DFT results

SrNiPt in P63/mmc; r2SCAN; states at Fermi level with spin-orbit coupling 0.30 per eV per atom